First-principles data

Q: What does PET-MAD corrected by r2SCAN+U, by classical dynamics give for HfTiO4 in Pmma (element: O, temperature: 1200, vacancies: 2) (remark: from simulated cells that differ widely)?
A: The log O-ion conductivity (or upper bound) at 1200 K with 2% O vacancies is -0.95 log₁₀ of S/cm and the activation energy for O diffusion with 2% O vacancies from MD with a DFT-corrected potential is 0.21 eV.

Q: What does PET-MAD corrected by r2SCAN, by classical dynamics give for Sr2SnO4 in Pbam (element: O, temperature: 1200, vacancies: 2)?
A: The log O-ion conductivity (or upper bound) at 1200 K with 2% O vacancies is -1.46 log₁₀ of S/cm and the activation energy for O diffusion with 2% O vacancies from MD with a DFT-corrected potential is 0.78 eV.